Relaxed structures from a DFT study of Rh at the Σ11 (332)[1-10] symmetric tilt grain boundary in bcc Mo

They can include metastable forms and reference structures, such as a clean host or a free molecule. Learned potentials proposed many of the starting structures, and made any amorphous part.

A periodic cell (Mo152Rh), relaxed in r2SCAN with the first 24 atoms held:
153
Lattice="8.9117 5.225 0 -8.9117 5.225 0 0 0 25.9668" pbc="T T T"
Mo 0 1.098 0.653
Mo -4.456 6.323 0.653
Mo 0 6.323 0.653
Mo 4.456 6.323 0.653
Mo -6.684 4.911 0.96
Mo -2.228 4.911 0.96
Mo 2.228 4.911 0.96
Mo 6.684 4.911 0.96
Mo -4.456 3.46 1.868
Mo 0 3.46 1.868
Mo 4.456 3.46 1.868
Mo 0 8.685 1.868
Mo 0 0.848 24.099
Mo -4.456 6.073 24.099
Mo 0 6.073 24.099
Mo 4.456 6.073 24.099
Mo -2.228 2.299 25.007
Mo 2.228 2.299 25.007
Mo -2.228 7.524 25.007
Mo 2.228 7.524 25.007
Mo -4.456 3.711 25.314
Mo 0 3.711 25.314
Mo 4.456 3.711 25.314
Mo 0 8.936 25.314
Mo -2.228 2.029 2.441
Mo 2.227 2.03 2.438
Mo -2.228 7.253 2.442
Mo 2.228 7.255 2.44
Mo 0.002 0.587 3.138
Mo -4.456 5.813 3.139
Mo -0.003 5.81 3.135
Mo 4.46 5.811 3.135
Mo -6.683 4.407 3.765
Mo -2.229 4.401 3.766
Mo 2.23 4.4 3.767
Mo 6.686 4.402 3.764
Mo -4.455 2.971 4.471
Mo 0.003 2.968 4.476
Mo 4.453 2.968 4.476
Mo -0.001 8.196 4.472
Mo -2.219 1.547 5.121
Mo 2.23 1.551 5.124
Mo -2.23 6.773 5.12
Mo 2.23 6.772 5.098
Mo 0.001 0.121 5.796
Mo -4.453 5.345 5.797
Mo -0.009 5.337 5.788
Mo 4.47 5.338 5.787
Mo -6.679 3.938 6.456
Mo -2.227 3.914 6.459
Mo 2.233 3.906 6.465
Mo -2.224 9.137 6.461
Mo 0.011 2.488 7.148
Mo -4.455 7.712 7.148
Mo -0.002 7.722 7.114
Mo 4.469 7.721 7.114
Mo 2.233 6.306 7.712
Mo -6.68 6.3 7.818
Mo -2.23 6.277 7.813
Mo 6.696 6.277 7.813
Mo -0.008 4.855 8.446
Mo 4.475 4.856 8.445
Mo -4.442 4.869 8.472
Mo -0.001 10.094 8.47
Mo 2.237 8.713 9.13
Mo -2.228 3.404 9.151
Mo 2.235 3.442 9.195
Mo -2.213 8.629 9.151
Mo 0.013 2 9.817
Mo -4.455 7.226 9.818
Mo -0.017 7.248 9.775
Mo 4.488 7.249 9.777
Mo 2.236 6.009 10.193
Mo -2.205 5.784 10.517
Mo 6.676 5.783 10.515
Mo -6.676 5.769 10.553
Mo -4.436 4.314 11.075
Mo -0.082 4.309 11.053
Mo 4.555 4.309 11.054
Mo -0.002 9.537 11.073
Mo -2.254 2.901 12.006
Mo -2.183 8.126 12.004
Mo 2.235 8.173 12.009
Rh 2.236 4.791 12.229
Mo -0.096 1.403 12.332
Mo -4.348 6.635 12.333
Mo 0.089 6.686 12.323
Mo 4.379 6.686 12.324
Mo 2.234 2.412 12.532
Mo -4.433 4.112 13.634
Mo -0.015 9.337 13.633
Mo 0.018 4.123 13.664
Mo 4.451 4.124 13.666
Mo -6.678 5.478 14.025
Mo -2.194 5.517 14.002
Mo 6.66 5.52 14.008
Mo 2.232 5.786 14.396
Mo 0.014 1.771 14.861
Mo -4.46 6.994 14.863
Mo -0.043 7.021 14.881
Mo 4.507 7.02 14.883
Mo -2.201 3.186 15.46
Mo 2.234 3.191 15.484
Mo -2.246 8.409 15.462
Mo 2.231 8.468 15.477
Mo -4.438 4.645 16.158
Mo -0.006 4.642 16.188
Mo 4.469 4.641 16.188
Mo -0.008 9.869 16.16
Mo -6.681 6.049 16.809
Mo -2.232 6.045 16.805
Mo 6.695 6.044 16.804
Mo 2.231 6.07 16.907
Mo 0.007 2.256 17.503
Mo -4.454 7.48 17.503
Mo -0.009 7.493 17.515
Mo 4.474 7.492 17.514
Mo -2.223 3.681 18.159
Mo 2.231 3.672 18.171
Mo -2.227 8.905 18.16
Mo 2.23 8.922 18.172
Mo -4.454 5.107 18.831
Mo -0.008 5.105 18.846
Mo 4.47 5.105 18.846
Mo 0.004 10.333 18.832
Mo -2.223 1.309 19.501
Mo 2.23 1.312 19.507
Mo -2.229 6.534 19.503
Mo 2.23 6.54 19.517
Mo -4.452 2.736 20.174
Mo -0.002 2.732 20.17
Mo 4.46 2.732 20.171
Mo -0.002 7.962 20.175
Mo -2.229 4.162 20.85
Mo -6.682 4.166 20.852
Mo 2.23 4.16 20.852
Mo 6.688 4.162 20.851
Mo 0 0.359 21.492
Mo -4.456 5.584 21.492
Mo -0.002 5.583 21.495
Mo 4.457 5.582 21.494
Mo -2.226 1.79 22.198
Mo 2.229 1.792 22.2
Mo -2.227 7.015 22.199
Mo 2.23 7.017 22.201
Mo -4.455 3.199 22.83
Mo -0.001 3.199 22.829
Mo 4.457 3.199 22.83
Mo 0 8.424 22.83
Mo -6.684 4.645 23.527
Mo -2.228 4.643 23.527
Mo 2.228 4.644 23.529
Mo 6.683 4.643 23.527

A periodic cell (Mo151Rh), relaxed in r2SCAN with the first 24 atoms held:
152
Lattice="8.9117 5.225 0 -8.9117 5.225 0 0 0 25.9668" pbc="T T T"
Mo 0 1.098 0.653
Mo -4.456 6.323 0.653
Mo 0 6.323 0.653
Mo 4.456 6.323 0.653
Mo -6.684 4.911 0.96
Mo -2.228 4.911 0.96
Mo 2.228 4.911 0.96
Mo 6.684 4.911 0.96
Mo -4.456 3.46 1.868
Mo 0 3.46 1.868
Mo 4.456 3.46 1.868
Mo 0 8.685 1.868
Mo 0 0.848 24.099
Mo -4.456 6.073 24.099
Mo 0 6.073 24.099
Mo 4.456 6.073 24.099
Mo -2.228 2.299 25.007
Mo 2.228 2.299 25.007
Mo -2.228 7.524 25.007
Mo 2.228 7.524 25.007
Mo -4.456 3.711 25.314
Mo 0 3.711 25.314
Mo 4.456 3.711 25.314
Mo 0 8.936 25.314
Mo -2.228 2.029 2.457
Mo 2.226 2.031 2.454
Mo -2.227 7.256 2.454
Mo 2.228 7.255 2.457
Mo 0.001 0.586 3.149
Mo -4.455 5.81 3.15
Mo 0.002 5.811 3.149
Mo 4.457 5.81 3.15
Mo -6.685 4.402 3.786
Mo -2.226 4.402 3.787
Mo 2.226 4.404 3.79
Mo 6.688 4.404 3.79
Mo -4.455 2.971 4.495
Mo 0.002 2.97 4.495
Mo 4.457 2.972 4.484
Mo 0 8.196 4.495
Mo -2.222 1.546 5.144
Mo 2.228 1.546 5.139
Mo -2.222 6.771 5.138
Mo 2.229 6.771 5.144
Mo 0.011 0.12 5.832
Mo -4.453 5.338 5.824
Mo -0.007 5.346 5.831
Mo 4.458 5.348 5.821
Mo -2.224 3.916 6.492
Mo 2.231 3.913 6.499
Mo -2.224 9.138 6.498
Mo 2.231 9.14 6.492
Mo -4.451 7.732 7.103
Mo 0.01 2.489 7.169
Mo 0.001 7.714 7.168
Mo 4.461 7.689 7.163
Mo 2.23 6.283 7.848
Mo 6.688 6.284 7.848
Mo -6.653 6.297 7.867
Mo -2.254 6.298 7.867
Mo -4.449 4.831 8.468
Mo 4.461 4.815 8.503
Mo -0.009 4.867 8.496
Mo 0.019 10.091 8.495
Mo -2.221 3.432 9.197
Mo 2.216 3.442 9.202
Mo -2.202 8.665 9.203
Mo 2.235 8.657 9.197
Rh -4.456 7.216 9.739
Mo 0.01 2.022 9.839
Mo 0.002 7.248 9.838
Mo 4.461 7.239 9.838
Mo -6.703 5.806 10.549
Mo -2.196 5.808 10.548
Mo 2.24 5.794 10.524
Mo 6.685 5.793 10.524
Mo -4.448 4.401 11.071
Mo 0.014 4.375 11.126
Mo 4.463 4.367 11.134
Mo 0.002 9.6 11.126
Mo -2.224 2.938 12.01
Mo 2.231 2.906 12.018
Mo -2.219 8.134 12.015
Mo 2.233 8.161 12.011
Mo -0.007 1.515 12.341
Mo -4.449 6.693 12.332
Mo 0.016 6.739 12.341
Mo 4.461 6.763 12.326
Mo -4.458 4.139 13.604
Mo 0.006 4.118 13.64
Mo 4.456 4.144 13.617
Mo -0.006 9.345 13.64
Mo -6.686 5.541 13.94
Mo -2.227 5.539 13.939
Mo 2.228 5.547 13.95
Mo 6.684 5.547 13.951
Mo -4.458 7.002 14.83
Mo 4.453 6.995 14.845
Mo 0.002 1.762 14.859
Mo -0.006 6.987 14.858
Mo -2.232 3.197 15.431
Mo 2.229 3.201 15.435
Mo -2.232 8.425 15.434
Mo 2.229 8.422 15.432
Mo -4.457 4.642 16.121
Mo -0.001 4.641 16.135
Mo 4.456 4.643 16.129
Mo 0 9.866 16.136
Mo -6.682 6.05 16.766
Mo -2.235 6.05 16.765
Mo 2.227 6.051 16.767
Mo 6.68 6.052 16.767
Mo 0 2.257 17.477
Mo -4.456 7.481 17.47
Mo -0.001 7.481 17.477
Mo 4.456 7.481 17.472
Mo -2.232 3.68 18.122
Mo 2.228 3.679 18.124
Mo -2.231 8.904 18.124
Mo 2.228 8.905 18.122
Mo -4.457 5.108 18.799
Mo -0.001 5.107 18.801
Mo 4.455 5.107 18.8
Mo 0 10.332 18.801
Mo -2.229 1.308 19.474
Mo 2.227 1.308 19.473
Mo -2.229 6.533 19.474
Mo 2.228 6.533 19.473
Mo -4.457 2.734 20.146
Mo -0.001 2.734 20.146
Mo 4.454 2.733 20.145
Mo -0.001 7.959 20.146
Mo -6.684 4.162 20.823
Mo -2.229 4.162 20.824
Mo 2.228 4.162 20.823
Mo 6.684 4.162 20.823
Mo -0.002 0.36 21.473
Mo -4.458 5.586 21.472
Mo -0.001 5.585 21.473
Mo 4.454 5.585 21.473
Mo -2.228 1.791 22.181
Mo 2.229 1.791 22.181
Mo -2.228 7.016 22.181
Mo 2.228 7.016 22.181
Mo -4.457 3.199 22.817
Mo -0.001 3.199 22.817
Mo 4.455 3.2 22.818
Mo -0.001 8.424 22.817
Mo -6.685 4.646 23.512
Mo -2.229 4.646 23.512
Mo 2.228 4.646 23.513
Mo 6.683 4.645 23.513

A slab (Mo151Rh), relaxed in r2SCAN with the first 24 atoms held:
152
Lattice="8.9117 5.225 0 -8.9117 5.225 0 0 0 37.54" pbc="T T F"
Mo -0.002 0.821 16.909
Mo -4.458 6.046 16.909
Mo -0.002 6.046 16.909
Mo 4.454 6.046 16.909
Mo -2.23 2.281 17.808
Mo 2.226 2.281 17.808
Mo -2.23 7.506 17.808
Mo 2.226 7.506 17.808
Mo -4.458 3.699 18.123
Mo -0.002 3.699 18.123
Mo 4.454 3.699 18.123
Mo -0.002 8.924 18.123
Mo -0.002 1.111 19.419
Mo -4.458 6.336 19.419
Mo -0.002 6.336 19.419
Mo 4.454 6.336 19.419
Mo -6.686 4.928 19.713
Mo -2.23 4.928 19.713
Mo 2.226 4.928 19.713
Mo 6.682 4.928 19.713
Mo -4.458 3.476 20.641
Mo -0.002 3.476 20.641
Mo 4.454 3.476 20.641
Mo -0.002 8.701 20.641
Mo -4.458 4.199 6.486
Mo -0.002 4.199 6.486
Mo 4.454 4.198 6.486
Mo -0.002 9.424 6.486
Mo -6.687 5.54 7.046
Mo -2.231 5.54 7.046
Mo 2.225 5.54 7.046
Mo 6.681 5.54 7.046
Mo -0.002 1.806 7.619
Mo -4.458 7.032 7.619
Mo -0.002 7.032 7.619
Mo 4.454 7.031 7.619
Mo -2.228 3.154 8.18
Mo 2.228 3.154 8.18
Mo -2.228 8.379 8.18
Mo 2.228 8.379 8.18
Mo -4.457 4.621 8.909
Mo -0.001 4.621 8.909
Mo 4.455 4.621 8.909
Mo -0.001 9.846 8.909
Mo -6.685 6.01 9.569
Mo -2.229 6.01 9.569
Mo 2.226 6.01 9.569
Mo 6.682 6.01 9.569
Mo 0 2.244 10.251
Mo -4.456 7.468 10.251
Mo 0 7.469 10.251
Mo 4.456 7.468 10.251
Mo -2.231 3.654 10.927
Mo 2.225 3.654 10.927
Mo -2.231 8.879 10.927
Mo 2.225 8.879 10.927
Mo -4.457 5.084 11.63
Mo -0.001 5.084 11.63
Mo 4.455 5.084 11.63
Mo -0.001 10.309 11.63
Mo -6.686 6.515 12.287
Mo -2.23 6.515 12.287
Mo 2.225 6.516 12.287
Mo 6.681 6.515 12.287
Mo -4.459 2.719 12.956
Mo -0.003 2.719 12.955
Mo 4.453 2.719 12.955
Mo -0.003 7.944 12.955
Mo -6.686 4.138 13.64
Mo -2.23 4.138 13.64
Mo 2.226 4.138 13.64
Mo 6.682 4.138 13.64
Mo -0.003 0.335 14.275
Mo -4.459 5.56 14.275
Mo -0.003 5.56 14.276
Mo 4.453 5.56 14.275
Mo -2.23 1.765 14.979
Mo 2.225 1.765 14.979
Mo -2.23 6.99 14.979
Mo 2.226 6.99 14.979
Mo -4.459 3.173 15.619
Mo -0.003 3.173 15.62
Mo 4.453 3.173 15.62
Mo -0.003 8.398 15.62
Mo -6.687 4.621 16.31
Mo -2.231 4.621 16.31
Mo 2.225 4.621 16.31
Mo 6.681 4.621 16.31
Mo -2.231 2.046 21.228
Mo 2.226 2.044 21.227
Mo -2.231 7.269 21.227
Mo 2.225 7.271 21.228
Mo -0.003 0.599 21.922
Mo -4.459 5.823 21.919
Mo -0.004 5.824 21.921
Mo 4.452 5.824 21.921
Mo -6.686 4.415 22.561
Mo -2.23 4.416 22.562
Mo 2.224 4.416 22.559
Mo 6.682 4.416 22.559
Mo -4.459 2.985 23.266
Mo -0.003 2.985 23.264
Mo 4.453 2.986 23.263
Mo -0.003 8.21 23.265
Mo -2.231 1.563 23.899
Mo 2.229 1.564 23.901
Mo -2.232 6.789 23.901
Mo 2.227 6.788 23.899
Mo -0.003 0.145 24.582
Mo -4.459 5.368 24.584
Mo -0.003 5.37 24.583
Mo 4.454 5.364 24.582
Mo -6.686 3.938 25.253
Mo -2.231 3.939 25.253
Mo 2.222 3.94 25.253
Mo 6.685 3.939 25.253
Mo -0.003 2.507 25.909
Mo -4.458 7.734 25.912
Mo 0.001 7.733 25.908
Mo 4.455 7.737 25.91
Mo -6.688 6.3 26.61
Mo -2.228 6.301 26.611
Mo 2.228 6.297 26.613
Mo 6.679 6.298 26.612
Mo -4.456 4.893 27.303
Mo -0.004 4.893 27.29
Mo 4.455 4.886 27.285
Mo 0.003 10.117 27.291
Mo -2.235 3.441 27.973
Mo 2.217 3.423 27.984
Mo -2.219 8.649 27.983
Mo 2.232 8.665 27.972
Mo -0.004 2.041 28.619
Mo -4.457 7.264 28.585
Mo 0.001 7.266 28.62
Mo 4.456 7.258 28.627
Mo -6.659 5.818 29.36
Mo -2.251 5.816 29.359
Mo 2.235 5.789 29.355
Mo 6.675 5.789 29.354
Mo -4.457 4.44 29.949
Mo 4.455 4.436 29.902
Mo -0.003 4.46 29.921
Mo -0.001 9.686 29.919
Mo -2.243 2.97 30.48
Mo 2.16 2.962 30.512
Mo -2.166 8.187 30.513
Mo 2.238 8.196 30.479
Mo 4.453 6.821 31.046
Rh -4.457 6.949 31.049
Mo 0.004 6.87 31.05
Mo -0.012 1.644 31.05

A slab (Mo151Rh), relaxed in r2SCAN with the first 24 atoms held:
152
Lattice="8.9117 5.225 0 -8.9117 5.225 0 0 0 37.54" pbc="T T F"
Mo -0.002 0.821 16.909
Mo -4.458 6.046 16.909
Mo -0.002 6.046 16.909
Mo 4.454 6.046 16.909
Mo -2.23 2.281 17.808
Mo 2.226 2.281 17.808
Mo -2.23 7.506 17.808
Mo 2.226 7.506 17.808
Mo -4.458 3.699 18.123
Mo -0.002 3.699 18.123
Mo 4.454 3.699 18.123
Mo -0.002 8.924 18.123
Mo -0.002 1.111 19.419
Mo -4.458 6.336 19.419
Mo -0.002 6.336 19.419
Mo 4.454 6.336 19.419
Mo -6.686 4.928 19.713
Mo -2.23 4.928 19.713
Mo 2.226 4.928 19.713
Mo 6.682 4.928 19.713
Mo -4.458 3.476 20.641
Mo -0.002 3.476 20.641
Mo 4.454 3.476 20.641
Mo -0.002 8.701 20.641
Mo -4.458 4.198 6.487
Mo -0.003 4.198 6.487
Mo 4.454 4.198 6.487
Mo -0.002 9.423 6.487
Mo -6.687 5.54 7.046
Mo -2.231 5.54 7.046
Mo 2.225 5.54 7.046
Mo 6.681 5.54 7.046
Mo -0.002 1.806 7.62
Mo -4.458 7.031 7.62
Mo -0.002 7.031 7.62
Mo 4.454 7.031 7.62
Mo -2.228 3.154 8.18
Mo 2.228 3.154 8.18
Mo -2.228 8.379 8.18
Mo 2.228 8.379 8.18
Mo -4.457 4.621 8.91
Mo -0.001 4.621 8.91
Mo 4.455 4.621 8.91
Mo -0.001 9.846 8.91
Mo -6.685 6.01 9.569
Mo -2.229 6.01 9.569
Mo 2.226 6.01 9.569
Mo 6.682 6.01 9.569
Mo 0 2.243 10.252
Mo -4.456 7.468 10.252
Mo 0 7.468 10.252
Mo 4.455 7.468 10.252
Mo -2.231 3.654 10.927
Mo 2.225 3.653 10.927
Mo -2.231 8.878 10.927
Mo 2.225 8.878 10.927
Mo -4.457 5.083 11.63
Mo -0.001 5.083 11.63
Mo 4.455 5.083 11.63
Mo -0.001 10.308 11.63
Mo -6.686 6.515 12.287
Mo -2.231 6.515 12.287
Mo 2.225 6.515 12.287
Mo 6.681 6.515 12.287
Mo -4.459 2.719 12.956
Mo -0.003 2.719 12.956
Mo 4.453 2.719 12.956
Mo -0.003 7.944 12.956
Mo -6.686 4.138 13.64
Mo -2.23 4.138 13.64
Mo 2.226 4.138 13.64
Mo 6.682 4.138 13.64
Mo -0.003 0.335 14.276
Mo -4.459 5.56 14.276
Mo -0.003 5.56 14.276
Mo 4.453 5.56 14.276
Mo -2.23 1.765 14.979
Mo 2.225 1.765 14.979
Mo -2.23 6.99 14.979
Mo 2.225 6.99 14.979
Mo -4.459 3.173 15.62
Mo -0.003 3.173 15.62
Mo 4.453 3.173 15.62
Mo -0.003 8.398 15.62
Mo -6.687 4.621 16.31
Mo -2.231 4.621 16.311
Mo 2.225 4.621 16.31
Mo 6.681 4.621 16.311
Mo -2.231 2.046 21.227
Mo 2.224 2.045 21.228
Mo -2.231 7.269 21.225
Mo 2.225 7.269 21.228
Mo -0.004 0.598 21.919
Mo -4.458 5.823 21.921
Mo -0.005 5.823 21.921
Mo 4.453 5.823 21.919
Mo -6.685 4.416 22.561
Mo -2.23 4.415 22.562
Mo 2.224 4.415 22.561
Mo 6.681 4.415 22.559
Mo -4.459 2.986 23.266
Mo -0.004 2.986 23.267
Mo 4.452 2.985 23.267
Mo -0.003 8.21 23.267
Mo -2.23 1.563 23.898
Mo 2.225 1.564 23.895
Mo -2.23 6.789 23.901
Mo 2.227 6.788 23.896
Mo 0.002 0.144 24.583
Mo -4.458 5.366 24.587
Mo -0.005 5.367 24.588
Mo 4.449 5.369 24.584
Mo 6.682 3.942 25.248
Mo -6.685 3.942 25.256
Mo -2.232 3.946 25.259
Mo 2.223 3.942 25.257
Mo 0 2.505 25.913
Mo -4.465 7.726 25.904
Mo 0.006 7.727 25.903
Mo 4.453 7.73 25.914
Mo -6.68 6.302 26.614
Mo -2.232 6.309 26.631
Mo 2.218 6.303 26.614
Mo 6.68 6.314 26.608
Mo -4.452 4.888 27.303
Mo -0.007 4.888 27.303
Mo 4.456 4.886 27.301
Mo 0 10.112 27.303
Mo -2.231 8.697 27.882
Mo -2.23 3.409 27.968
Mo 2.23 3.432 27.969
Mo 2.223 8.657 27.97
Mo -0.001 2.03 28.633
Mo -4.434 7.272 28.632
Mo -0.025 7.272 28.629
Mo 4.452 7.255 28.633
Mo -2.228 5.724 29.391
Mo 6.683 5.741 29.352
Mo -6.662 5.811 29.352
Mo 2.204 5.81 29.351
Mo -4.468 4.464 29.947
Mo 0.01 4.464 29.946
Mo 4.433 4.477 29.944
Mo 0.02 9.701 29.944
Rh -2.233 8.146 30.372
Mo -2.231 2.924 30.48
Mo 2.247 2.945 30.492
Mo 2.202 8.169 30.491
Mo 0.002 1.602 31.058
Mo 4.448 6.825 31.058
Mo -4.489 6.86 31.056
Mo 0.025 6.861 31.052

A slab (Mo151Rh), relaxed in r2SCAN with the first 24 atoms held:
152
Lattice="8.9117 5.225 0 -8.9117 5.225 0 0 0 37.54" pbc="T T F"
Mo -0.002 0.821 16.909
Mo -4.458 6.046 16.909
Mo -0.002 6.046 16.909
Mo 4.454 6.046 16.909
Mo -2.23 2.281 17.808
Mo 2.226 2.281 17.808
Mo -2.23 7.506 17.808
Mo 2.226 7.506 17.808
Mo -4.458 3.699 18.123
Mo -0.002 3.699 18.123
Mo 4.454 3.699 18.123
Mo -0.002 8.924 18.123
Mo -0.002 1.111 19.419
Mo -4.458 6.336 19.419
Mo -0.002 6.336 19.419
Mo 4.454 6.336 19.419
Mo -6.686 4.928 19.713
Mo -2.23 4.928 19.713
Mo 2.226 4.928 19.713
Mo 6.682 4.928 19.713
Mo -4.458 3.476 20.641
Mo -0.002 3.476 20.641
Mo 4.454 3.476 20.641
Mo -0.002 8.701 20.641
Mo -4.458 4.198 6.487
Mo -0.003 4.198 6.487
Mo 4.453 4.198 6.487
Mo -0.003 9.423 6.487
Mo -6.687 5.539 7.046
Mo -2.231 5.539 7.046
Mo 2.225 5.539 7.046
Mo 6.681 5.539 7.046
Mo -0.002 1.806 7.62
Mo -4.458 7.031 7.62
Mo -0.002 7.031 7.62
Mo 4.454 7.031 7.62
Mo -2.228 3.153 8.18
Mo 2.228 3.153 8.18
Mo -2.228 8.378 8.18
Mo 2.228 8.378 8.18
Mo -4.457 4.62 8.91
Mo -0.001 4.62 8.91
Mo 4.455 4.62 8.91
Mo -0.001 9.845 8.91
Mo -6.685 6.009 9.569
Mo -2.23 6.009 9.569
Mo 2.226 6.009 9.569
Mo 6.682 6.009 9.569
Mo -0.001 2.243 10.252
Mo -4.456 7.468 10.252
Mo -0.001 7.468 10.252
Mo 4.455 7.468 10.252
Mo -2.231 3.653 10.927
Mo 2.225 3.653 10.927
Mo -2.231 8.878 10.927
Mo 2.225 8.878 10.927
Mo -4.457 5.083 11.63
Mo -0.001 5.083 11.63
Mo 4.455 5.083 11.63
Mo -0.001 10.308 11.63
Mo -6.686 6.515 12.287
Mo -2.231 6.515 12.287
Mo 2.225 6.515 12.287
Mo 6.681 6.515 12.287
Mo -4.459 2.719 12.956
Mo -0.003 2.719 12.956
Mo 4.453 2.719 12.956
Mo -0.003 7.944 12.956
Mo -6.686 4.138 13.64
Mo -2.23 4.138 13.64
Mo 2.226 4.138 13.64
Mo 6.682 4.138 13.64
Mo -0.003 0.335 14.276
Mo -4.459 5.56 14.276
Mo -0.003 5.56 14.276
Mo 4.453 5.56 14.276
Mo -2.23 1.765 14.979
Mo 2.225 1.765 14.979
Mo -2.23 6.99 14.979
Mo 2.225 6.99 14.979
Mo -4.459 3.173 15.62
Mo -0.003 3.173 15.62
Mo 4.453 3.173 15.62
Mo -0.003 8.398 15.62
Mo -6.687 4.621 16.31
Mo -2.231 4.621 16.311
Mo 2.225 4.621 16.31
Mo 6.681 4.621 16.31
Mo -2.23 2.047 21.226
Mo 2.225 2.045 21.227
Mo -2.231 7.271 21.228
Mo 2.225 7.272 21.226
Mo -0.004 0.598 21.922
Mo -4.459 5.823 21.92
Mo -0.003 5.823 21.922
Mo 4.453 5.824 21.919
Mo -6.686 4.415 22.563
Mo -2.23 4.415 22.564
Mo 2.226 4.416 22.559
Mo 6.681 4.416 22.559
Mo -4.459 2.986 23.266
Mo -0.004 2.983 23.265
Mo 4.453 2.983 23.264
Mo -0.001 8.209 23.265
Mo -2.227 1.563 23.904
Mo 2.225 1.561 23.899
Mo -2.23 6.786 23.9
Mo 2.224 6.788 23.903
Mo -0.004 0.142 24.587
Mo -4.458 5.37 24.587
Mo -0.002 5.367 24.587
Mo 4.454 5.372 24.577
Mo 2.217 3.935 25.247
Mo 6.69 3.934 25.248
Mo -6.688 3.935 25.255
Mo -2.226 3.934 25.254
Mo 0.003 2.511 25.92
Mo -4.457 7.74 25.913
Mo -0.005 7.736 25.92
Mo 4.454 7.739 25.908
Mo -6.683 6.298 26.613
Mo -2.234 6.298 26.614
Mo 2.231 6.296 26.628
Mo 6.678 6.295 26.629
Mo 4.454 4.878 27.204
Mo -4.455 4.869 27.275
Mo 0.004 4.894 27.296
Mo -0.002 10.12 27.296
Mo -2.236 3.431 27.977
Mo 2.245 3.447 27.987
Mo -2.246 8.671 27.987
Mo 2.235 8.656 27.975
Mo 0.016 2.055 28.632
Mo -4.457 7.224 28.617
Mo 4.458 7.228 28.625
Mo -0.014 7.28 28.63
Mo -6.683 5.812 29.356
Mo -2.225 5.813 29.356
Mo 2.192 5.822 29.387
Mo 6.728 5.822 29.388
Rh 4.46 4.483 29.811
Mo -4.456 4.456 29.936
Mo -0.003 4.468 29.93
Mo 0.004 9.692 29.93
Mo -2.257 2.972 30.503
Mo 2.221 2.952 30.482
Mo -2.222 8.174 30.481
Mo 2.256 8.198 30.501
Mo -4.457 6.828 31.032
Mo 4.45 6.884 31.039
Mo 0.025 1.646 31.061
Mo -0.019 6.869 31.059
